MS2 predicts that NiCo3 (P4/nmm) (remark: doubtful: it includes the strain energy of another functional's geometry) has a formation energy of -0.1 eV per atom. MACE-MPA-0+D3(BJ) (machine-learned potential) gives GaAs₅Se₆Te₃ (P3m1) a formation energy of -0.1 eV per atom.